First-principles data

Task: estimate the r2SCAN+rVV10 with HSE06 band edges result for Pd on Mg's site in Mg3CdTe4 (P-43m) (an ordered alloy).
Answer: highest stable charge 1 e and lowest stable charge -2 e

Task: estimate the DFT-HSE06 result for a substitutional Cd impurity at the Li site in LiNbO3-type TaLiO3 (remark: a further charge may be stable; this method missed its lab check).
Answer: highest stable charge 1 e and lowest stable charge 0.00 e